First-principles data

DFT-r2SCAN predicts that Al2InAs3 (Cmc21) (+1.5% uniaxial strain along [001]) has a strain-induced change in total energy of 2.256 meV/atom and a tension-positive uniaxial stress of 1.960 GPa.